At the TASK level, the arsenic vacancy (V_As) close to the interface of gallium-terminated GaAs(001) with Al$_2$O$_3$ (distance into GaAs from interface 1 of 7.6 Å, interface 1 being the upper (001) face of GaAs with cation termination, against Al$_2$O$_3$, neighbours 4 Ga) (remark: one site in one model; a metastable level in HSE06; the same calculation in HSE06 missed its lab check) shows an ε(+1/0) − E$_{VBM}$, GaAs of 0.60 eV and an ε(0/-1) − E$_{VBM}$, GaAs of 0.45 eV.